First-principles data

formula & symmetry & method & formation energy [eV per atom] \\
\hline
rhombohedral GaFe8Hf3 & R3m & r2SCAN & -0.20 \\